Au3Rb2KCs3F3 in Cm, #8 was studied in DFT-r2SCAN, where its average F-site bond length (6 nearest neighbors) equals 2.959 angstrom.